Calculated properties

Compound & Space group & Functional & 450 nm reflectance [%] & 550 nm reflectance [%] & 633 nm reflectance [%] & 650 nm reflectance [%] \\
\hline
Ti$_{3}$Mo$_{2}$Pd & P4/mmm & DFT (r2SCAN) & 51 & 59 & 60 & 61 \\
Fe$_{2}$Co$_{4}$AlSi & R$\bar{3}$m & DFT (r2SCAN) & 58 & 64 & 55 & 53 \\
La$_{6}$CoRu$_{2}$Au & R3 & DFT (r2SCAN) & 55 & 55 & 57 & 57 \\
Ti$_{4}$AlGe$_{6}$Si & I$\bar{4}$m2 & DFT (r2SCAN) & 53 & 53 & 53 & 53 \\
ZrTa$_{5}$ & Cmmm & DFT (r2SCAN) & 40 & 37 & 63 & 68 \\
Ir$_{3}$Sn$_{2}$Ge$_{2}$ & C2/m & DFT (r2SCAN) & 46 & 50 & 49 & 49 \\
HfZrAu$_{2}$Ga$_{2}$ & P$\bar{6}$m2 & DFT (r2SCAN) & 47 & 54 & 53 & 52 \\
La2CuSiN & P21/m, no. 11 & DFT (r2SCAN) & 36 & 32 & 36 & 36 \\
CaAuZnAl2 & I4mm & DFT (r2SCAN) & 58 & 61 & 60 & 60 \\
TiAl$_{14}$ & P4$_{2}$/mnm & DFT (r2SCAN) & 80 & 79 & 80 & 80 \\
Y$_{3}$Ru$_{3}$Ga & Cmcm & DFT (r2SCAN) & 54 & 54 & 58 & 58 \\
YbBe13 & Fm-3c & DFT (r2SCAN) & 45 & 54 & 55 & 55 \\